{"compound": "cyclo[CH(SiI3)CHCHCHCH] adsorbed on Si/Ti-terminated Ti5Si3(0001)", "method": "optB88-vdW//rev-vdW-DF2", "remark": "the same calculation in rev-vdW-DF2 missed its lab check on binding energies; the program warned about an electronic state; some starts fell apart, so it may be short-lived", "harmonic free energy of adsorption at 10 Pa (200 °C) [eV]": -0.90, "harmonic free energy of adsorption at 10 Pa (300 °C) [eV]": -0.58, "harmonic free energy of adsorption at 10 Pa (400 °C) [eV]": -0.26}
{"compound": "the transition state of the gas-phase reaction Hf(CH3O)(MeCp)2(CH3) + cyclo[CH2SiH2CH2SiH2] → Hf(CH2SiH2CH2SiH2(cyclo[CHCHCHCHC(CH3)]))(CH3O)(MeCp)(CH3)", "system": "singlet path; second reactant: a molecular model of a carbosilane ring of two Si; surface modeled: a low-k organosilicate", "method": "ωB97X-D3(BJ)", "remark": "another of the model's groups binds in the highest saddle, which may lie too low", "Hf-C distance (breaking bond) [Å]": 2.60, "Hf-C Mayer bond order (breaking bond)": 0.62, "Si-C distance (breaking bond) [Å]": 2.01, "Si-C Mayer bond order (breaking bond)": 0.77, "Hf-C distance (forming bond) [Å]": 2.54, "Hf-C Mayer bond order (forming bond)": 0.40}
{"compound": "reaction AlH(acac)* → AlH* + acac* on Al-terminated Ni2Al3(10-11)", "system": "acac: acetylacetonate", "method": "rev-vdW-DF2", "remark": "this method missed its lab check", "activation barrier from the adsorbed reactant [eV]": 1.01}
{"compound": "NiCl2* → NiCl* + Cl* on the Ni-terminated δ-Ni2Si(100) surface (b < a < c setting) with 13.4 Si/nm² preadsorbed", "system": "1.05 nm² cell", "method": "harmonic transition-state theory on RPBE//rev-vdW-DF2", "remark": "the saddle is mainly another motion than the bond's breaking", "log10 of the reaction probability per collision from the gas (300 °C)": 0.0}
{"compound": "amorphous In-Ga oxide (In:Ga = 1:5)", "system": "O atom (bonded to 3 Ga; 3.19 Å from the defect) at an O vacancy (charge +2; the missing O was bonded to 3 Ga; nearest metals Ga at 1.9 Å, Ga at 1.9 Å, Ga at 2.0 Å, Ga at 3.5 Å and Ga at 3.6 Å)", "method": "LAK on r2SCAN geometries", "remark": "such values missed their lab check; a learned potential made the glass", "quadrupole coupling C_Q of ¹⁷O [MHz]": 6.35}
{"compound": "gas-phase abstraction MoH2(EtCp)2 + CH3 → MoH2(cyclo[C(CH2CH2)CHCHCHCH])(EtCp) + CH4", "method": "transition-state theory with Eckart tunneling on ωB97M-V//ωB97X-D3(BJ)", "remark": "not checked against measurements", "log10 of the reaction probability per collision (100 °C, high-pressure limit)": -11.3, "log10 of the reaction probability per collision (200 °C, high-pressure limit)": -10.1, "log10 of the reaction probability per collision (300 °C, high-pressure limit)": -9.1, "log10 of the reaction probability per collision (400 °C, high-pressure limit)": -8.4}
{"compound": "amorphous In-Zn oxide (In:Zn = 1:2)", "system": "O atom (bonded to 3 In; 3.13 Å from the defect) at an O vacancy (charge +2; the missing O was bonded to 2 In and 2 Zn; nearest metals Zn at 2.2 Å, Zn at 2.7 Å, In at 2.8 Å, In at 3.0 Å and Zn at 3.1 Å)", "method": "HSE06 on r2SCAN geometries", "remark": "such values missed their lab check; a learned potential made the glass", "quadrupole coupling C_Q of ¹⁷O [MHz]": 4.90}
{"compound": "ordered AlSb0.125As0.875", "space_group": "#216", "system": "N interstitial defect (N(i)), an ordered alloy", "method": "r2SCAN meta-GGA", "remark": "the spin is unsure; a lower state may be missing", "unpaired electrons (charge +1)": 0.0, "unpaired electrons (charge 0)": 1, "unpaired electrons (charge -3)": 0.0, "local moment on the N atom (charge 0, in its PAW sphere) [μB]": 0.04}
{"compound": "SiH2I2* dissociation into SiH2I* and I* on Si-terminated CoSi2(111) with 5.4 preadsorbed Co atoms per nm²", "system": "1.12 nm² cell", "method": "RPBE//rev-vdW-DF2", "remark": "the saddle has no imaginary mode on a rigid slab; the barrier may be too low, as DFT didn't follow the whole path; an earlier saddle may be higher; it binds differently on the clean surface", "energy of the transition state less that on the clean surface, both relative to the gas [eV]": -2.26}
{"compound": "O at an interstitial site near the interface between HfO2/SiO2 and strained Si0.75Ge0.25(001) (in-plane lattice parameter of Si)", "system": "0.0 Å into the Si0.75Ge0.25 from interface 1, the upper (001) face of Si0.75Ge0.25 against SiO2, bonded to 2 Si at charge 0, bonded to 2 Si at charge -2", "method": "HSE06 hybrid DFT", "remark": "one site in one model; one charge is only metastable; its rebonding leaves an atom further out short of a bond; the defect moves or rebonds away from this site; not converged with the cell's size; this method missed its lab check; includes rebonding", "mass-weighted displacement ΔQ between the charge states (0/-2) [amu^½ Å]": 18.5}
{"compound": "gaseous RhCp(CO)(PF3)", "system": "name: carbonyl(cyclopentadienyl)(trifluorophosphine)rhodium", "method": "binary-encounter-Bethe (BEB) theory on G0W0 levels//ωB97X-D3(BJ)", "remark": "not checked against measurements", "total electron-impact ionization cross section at 50 eV [Å²]": 24.4, "total electron-impact ionization cross section at 70 eV [Å²]": 26.5, "total electron-impact ionization cross section at 100 eV [Å²]": 26.5, "total electron-impact ionization cross section at 200 eV [Å²]": 22.1, "total electron-impact ionization cross section at 500 eV [Å²]": 13.6, "total electron-impact ionization cross section at 1000 eV [Å²]": 8.38}
{"compound": "α-AlF3(01-12) at its fivefold site", "system": "reaction Al(tfac)3* → Al vacancy + Al(tfac)3(g) (tfac = trifluoroacetylacetonate) at a top Al atom (originally bonded to 5 F), 1.92 nm² cell", "method": "ωB97M-V//r2SCAN+rVV10", "remark": "not checked against measurements; a state may be metastable; crowded by its periodic images", "desorption energy of the etch product [eV]": 3.66}
{"compound": "Mo(110) (clean)", "system": "band of the symmetric Si-F stretch of F bonded to Mo and Si (one mode per cell) at the reacting site before the step F* + SiF3* → SiF4 (earlier: SiF4 dissociates at its bond to F), 1.1 nm² cell", "method": "DFT (PBEsol)", "mean length of the stretching bonds [Å]": 1.686}
{"compound": "reaction Al(CH3)3* → Al(CH3)2* + CH3* on Al-terminated RuAl(100) precovered with 3.1 (Cp) per nm²", "system": "1.61 nm² cell", "method": "harmonic transition-state theory on optB88-vdW//rev-vdW-DF2", "remark": "the same calculation in rev-vdW-DF2 missed its lab check on clean surfaces' barriers; an adsorbed state may be short-lived; the barrier may be far too high, as the path may not begin at the reactant's lowest pose", "log10 of the backward rate constant in s⁻¹ (300 °C, per site at unit coverages)": -1.5}
{"compound": "Si0.5Ge0.5(100), with OH on each dimer's Si and H on its Ge, on alternate sides of the row", "system": "etch step (*Ge)2(*GeH)Si(OH) + H2O(g) + H2O(g) → (*Ge)(*GeH)Si(OH)2 + *GeH + H2O(g) (H2O breaking the Si-Ge back bond, with a second H2O as the proton's relay), at the Si that starts bonded to O at 1.66, Ge at 2.39, Ge at 2.39 and Ge at 2.46 Å, whose 2.39 Å bond breaks, 1.22 nm² cell", "method": "r2SCAN+rVV10", "remark": "its k-points omit Γ, so the gap may be too wide; one random arrangement of the alloy", "highest occupied level of the slab (before the step, relative to vacuum) [eV]": -4.73, "lowest unoccupied level of the slab (before the step, relative to vacuum) [eV]": -3.24, "highest occupied level of the slab (after the step, with any gaseous product gone, relative to vacuum) [eV]": -4.64}
{"compound": "InN(0001) with H background coverage around the reaction site", "system": "reaction H2(g) + C2H5* → H* + C2H6(g) (exchange with a surface group; the molecule's H atom bonds to the surface group's C atom, and the rest of the molecule stays on the surface) at a surface In atom, H on three top atoms in four, a neighbouring In bears H, 1.30 nm² cell", "method": "transition-state theory on r2SCAN+rVV10", "remark": "not checked against measurements", "log10 of the rate of crossing the barrier in s⁻¹ (from the gas at 1 Torr, per free site, 400 °C)": -2.5, "log10 of the rate of crossing the barrier in s⁻¹ (from the gas at 1 Torr, per free site, 550 °C)": -1.4, "log10 of the rate of crossing the barrier in s⁻¹ (from the gas at 1 Torr, per free site, 700 °C)": -0.6}
{"compound": "uncovered Al(111) surface", "system": "reaction NH3 → NH2* + H* (dissociative adsorption), 1.10 nm² cell", "method": "transition-state theory on RPBE//r2SCAN+rVV10", "remark": "r2SCAN+rVV10 missed its lab check on barriers", "log10 of the rate constant of crossing the barrier in s⁻¹ (from the adsorbed state, 300 °C)": 2.5, "log10 of the rate constant of crossing the barrier in s⁻¹ (from the adsorbed state, 400 °C)": 4.1}
{"compound": "monoclinic zirconium oxide", "system": "Tc replacing Zr (Tc(Zr)), charge -1, spin 1, about C1 symmetry, nucleus: O with 2 Zr at 2.00 to 2.13 Å and 1 Tc at 2.02 Å, 2.02 Å from the atom with the most spin", "method": "DD-PBE0 on HSE06 geometries", "isotropic ¹⁷O hyperfine coupling a [MHz]": 0.09, "axial ¹⁷O hyperfine coupling b (A∥ = a + 2b) [MHz]": -2.85, "quadrupole coupling eQVzz/h of ¹⁷O [MHz]": -2.39, "net spin on the atom (in its Voronoi cell) [electrons]": 0.037}
{"compound": "Si_Mg-doped MgZnO2 (Pmc2_1, 3.12% of Mg sites, 6.6×10^20 cm^-3)", "system": "ordered alloy, periodic array of neutral dopants, at the undoped r2SCAN lattice, no spin-orbit coupling", "method": "TASK on r2SCAN geometries", "remark": "the same calculation in HSE06 missed its lab check; the Fermi level is uncertain", "Fermi level above the valence band edge [eV]": 4.636, "rise of the absorption edge [eV]": 0.866}
{"compound": "β-Ga2O3", "space_group": "C2/m", "system": "Be on Ga's site next to a vacancy of O, on the Ga site with 4 O neighbours at a mean 1.84 Å and the O site with 3 Ga neighbours at a mean 1.91 Å, net spin 1 μB at charge 0 and 0 μB at charge -1, in a metastable form at charge -1", "method": "HISS", "remark": "one charge is never the lowest (negative U)", "mass-weighted displacement ΔQ between the charge states (0/-1) [amu^½ Å]": 5.85, "largest displacement of an atom between the charge states (0/-1) [Å]": 0.52}
{"compound": "Pt at the Σ11 (113)[1-10] symmetric tilt grain boundary in fcc Cu", "system": "one solute atom per 0.85 nm²", "method": "r2SCAN meta-GGA", "remark": "only its sign was checked against measurements", "Rice-Wang change in the work of separation per solute atom (negative if embrittling) (solute left where the cleavage finds it) [eV]": 0.31, "change in the work of separation per area (solute left where the cleavage finds it) [J/m²]": 0.06}
{"compound": "a-InGaZnO (In:Ga:Zn = 4:1:1)", "system": "O atom (bonded to 3 In and 1 Zn; 2.81 Å from the defect) at an O vacancy (charge 0; the missing O was bonded to 2 In, 1 Ga and 1 Zn; nearest metals Zn at 1.7 Å, Ga at 2.0 Å, In at 2.4 Å, In at 2.6 Å and Ga at 3.2 Å)", "method": "r2SCAN meta-GGA", "remark": "such values missed their lab check; a learned potential made the glass", "quadrupole coupling C_Q of ¹⁷O [MHz]": 4.72, "field-gradient asymmetry η": 0.41}
{"compound": "a shorted capacitor of polar (Pca21) Hf0.5Zr0.5O2 (111) between Pt(111) electrodes", "system": "6 cation planes thick, ordered alloy, fcc Pt strained to fit the film, abrupt single-domain model, polarization counted from cubic fluorite, polarized from bottom to top, with one O vacancy just under cation plane 3 from the bottom (by its place in the cubic fluorite), on a site that is fourfold in the bulk, one per 45 Å², neutral cell, planes counted from the interface that the polarization points away from", "method": "r2SCAN+rVV10", "remark": "not checked against measurements; an electrode reconstructed", "out-of-plane polar cation-anion offset in cation plane 1 [Å]": -0.25, "out-of-plane polar cation-anion offset in cation plane 2 [Å]": -0.18, "out-of-plane polar cation-anion offset in cation plane 3 [Å]": 0.03, "out-of-plane polar cation-anion offset in cation plane 4 [Å]": 0.12, "out-of-plane polar cation-anion offset in cation plane 5 [Å]": 0.15, "out-of-plane polar cation-anion offset in cation plane 6 [Å]": 0.21}
{"compound": "NbB2", "space_group": "P6/mmm", "system": "Si on B's site", "method": "optB86b-vdW on r2SCAN geometries", "remark": "not checked against measurements", "solution energy (against bulk Si and bulk B) [eV]": 3.13}